First-principles data

At the SevenNet-0 (machine-learned potential) level, a (10-10)-oriented Fe$_{3}$W$_{2}$P surface [No. 194] (8.2 Å thick) shows a γ$_{surf}$ of 2.5 J m⁻².
At the DFT (r2SCAN) level, a neutral Rh vacancy in RhCo2Pt [P4/mmm] (32-atom cell, from the pure elements) shows a formation energy E$_{f}$ of 1.7 eV.